Computed values

optB88-vdW run on TiVGe4 (F222), +2.4% biaxial strain in the (001) plane, other dimensions held finished: calculated band gap = 0.00 eV
HSE06+D3(BJ) run on trigonal TaW3SSe7 (#156), -1.5% [11-20] uniaxial strain finished: calculated band gap = 0.00 eV
GGA-PBEsol run on Pt2Ni3Pb4 (P3m1), at 3 GPa finished: calculated band gap = 0.00 eV
TM run on tetragonal Al2SSe2 (#109), at a pressure of 2 GPa finished: calculated band gap = 2.44 eV
OFR2 run on rhombohedral CoIn2TiO6 (#146), biaxial ε∥ = +1.5%, (0001) plane finished: calculated band gap = 0.86 eV
DFT-LDA run on WMo2S2Se2Te2 (P3m1), -3% biaxial strain in the (0001) plane, other dimensions held (remark: doubtful: the gap is so narrow that the bands may be crossed or inverted) finished: calculated band gap = 0.08 eV
HSE06@PBE run on AgSb2BiSe6, sheet finished: calculated band gap = 1.19 eV
GGA-PBEsol run on tetragonal Pd2CuAl (#123), using the Pd2CuIn cell parameters finished: calculated band gap = 0.00 eV
HSE run on tetragonal Mg3Cd2ZnTe6 (#115) finished: calculated band gap = 2.33 eV
rVV10 run on C12H12Br2Cl2CuN2 (P-1), +3% biaxial strain in the (001) plane finished: calculated band gap = 0.72 eV
SCC-DFTB+LJ (tight binding) run on monoclinic C18H16S2 (#14), at a pressure of 3 GPa finished: calculated band gap = 2.50 eV
r²SCAN run on rhombohedral Ga7P6Sb (#160), using the In7P6Sb cell parameters finished: calculated band gap = 0.00 eV
AM05 run on Pt6GeSi2 (Cmcm) finished: calculated band gap = 0.00 eV
HSE run on rhombohedral YScIn2N4 (#160) finished: calculated band gap = 2.13 eV
rev-vdW-DF2 run on monoclinic Mg2Ge3ZnO6 (#6) finished: calculated band gap = 1.18 eV
AM05 run on tetragonal K2CuAuCl6 (#139) finished: calculated band gap = 0.23 eV